crystal & symmetry & functional & speed of sound (shear waves, polycrystal) [km/s] & Debye temperature (elastic) [K] \\
\hline
tetragonal Al₂CoFe & No. 141 & PBEsol & 4.368 & 642.0 \\
trigonal BaGeO₆Os & No. 163 & MACE-MPA-0 (machine-learned potential) & 2.360 & 317.9 \\